First-principles data

Q: What does hybrid DFT (HSE06) give for a C–Mg defect pair (C_Al–Mg_Al) in alpha-alumina [R-3c] (charge +1, spin 1/2, about C1 symmetry, nucleus: O with 3 Al at 1.77 to 1.87 Å, 2.61 Å from the atom with the most spin)?
A: The smallest-magnitude principal value of the ¹⁷O hyperfine tensor is -2.17 MHz, the principal component of A(¹⁷O) with the second-largest magnitude is -2.22 MHz, the largest-magnitude principal value of the ¹⁷O hyperfine tensor is -19.6 MHz and the core spin-polarisation contribution to A_iso(¹⁷O) is 4.44 MHz.

Q: What does hybrid DFT (HSE06) give for Zr-site Pt (Pt_Zr) in monoclinic zirconia [P21/c] (charge -1, spin 1/2, about C1 symmetry, nucleus: O with 3 Zr at 2.08 to 2.19 Å and 1 Pt at 2.29 Å, 2.29 Å from the atom with the most spin) (remark: this charge is never the stable one)?
A: The smallest-magnitude principal value of the ¹⁷O hyperfine tensor is -79.2 MHz, the principal component of A(¹⁷O) with the second-largest magnitude is -79.3 MHz, the largest-magnitude principal value of the ¹⁷O hyperfine tensor is -128 MHz and the core spin-polarisation contribution to A_iso(¹⁷O) is 12.5 MHz.